Computed values

Formula  System  Method  Remark  Trap energy ET − EV for the +2/+1 transition, with respect to the Al₀.₂₅Ga₀.₇₅N valence band [eV]  Trap level (+2/+1) below EC of Al₀.₂₅Ga₀.₇₅N [eV]  (+2/+1) charge transition level above the VBM of amorphous Si₃N₄ [eV]  (+2/+1) charge transition level below the CBM of amorphous Si₃N₄ [eV]  Trap energy ET − EV for the +1/0 transition, with respect to the Al₀.₂₅Ga₀.₇₅N valence band [eV]  Trap level (+1/0) below EC of Al₀.₂₅Ga₀.₇₅N [eV]
gallium vacancy near the interface of Si₃N₄ with the two polar faces of Al₀.₂₅Ga₀.₇₅N  0.7 Å into the Al0.25Ga0.75N from interface 1, the metal face, (0001), of Al0.25Ga0.75N against Si3N4, at a site bonded to 4 N  HSE06 hybrid DFT  one site in one model; a metastable level; includes a wider rearrangement of the stack; this method missed its lab check  0.73  2.99  -0.01  4.45  2.72  1.00